The reaction Y-O + H2 → Y-H + H-O of one molecule with one Y-O bond in Y2O3 glass (one bond picked for a low TS: Y–O = 2.29 Å, attacked Y CN 6 (O), leaving O CN 3 (Y), angles to bond 104° and 151°, before the molecule approaches) was studied in r2SCAN+rVV10 (remark: a learned potential made the glass), where its Bader effective charge of the Y being attacked equals 2.21 e and its Bader charge of the leaving oxygen equals -1.44 e.